{"compound": "YNiGe", "space_group": "Imm2", "method": "DFT-r2SCAN", "ρλ figure of merit along the worst transport axis [×10⁻¹⁶ Ω m²]": 51.4}
{"compound": "In8GaSn6", "space_group": "R-3", "method": "DFT-r2SCAN", "ρλ figure of merit along the worst transport axis [×10⁻¹⁶ Ω m²]": 21.2}
{"compound": "Hf2Pt9Ag", "space_group": "P4/mmm", "method": "DFT-r2SCAN", "ρλ figure of merit along the worst transport axis [×10⁻¹⁶ Ω m²]": 16.1}
{"compound": "ScPt5B", "space_group": "P4/mmm", "method": "DFT-r2SCAN", "ρλ figure of merit along the worst transport axis [×10⁻¹⁶ Ω m²]": 12.9}
{"compound": "Sc4HfPd5", "space_group": "P4/mmm", "method": "DFT-r2SCAN", "ρλ figure of merit along the worst transport axis [×10⁻¹⁶ Ω m²]": 11.2}
{"compound": "ScPd3Sn2", "space_group": "Cmmm", "method": "DFT-r2SCAN", "ρλ figure of merit along the worst transport axis [×10⁻¹⁶ Ω m²]": 23.2}
{"compound": "ScCoBN", "space_group": "P4/nmm", "method": "DFT-r2SCAN", "ρλ figure of merit along the worst transport axis [×10⁻¹⁶ Ω m²]": 28.2, "spin polarisation of the current [%]": -2}
{"compound": "TiO", "space_group": "P-62m", "method": "r2SCAN+U", "ρλ figure of merit along the worst transport axis [×10⁻¹⁶ Ω m²]": 79.5}
{"compound": "Pd5Te2", "space_group": "C2/c", "method": "DFT-r2SCAN", "ρλ figure of merit along the worst transport axis [×10⁻¹⁶ Ω m²]": 25.5}
{"compound": "niobium monosulfide", "space_group": "P-6m2", "method": "DFT-r2SCAN", "ρλ figure of merit along the worst transport axis [×10⁻¹⁶ Ω m²]": 9.71}
{"compound": "Ti2AuZn", "space_group": "P4/mmm", "method": "DFT-r2SCAN", "ρλ figure of merit along the worst transport axis [×10⁻¹⁶ Ω m²]": 15.6}
{"compound": "ScZr2Rh", "space_group": "I4/mmm", "method": "DFT-r2SCAN", "ρλ figure of merit along the worst transport axis [×10⁻¹⁶ Ω m²]": 19.7}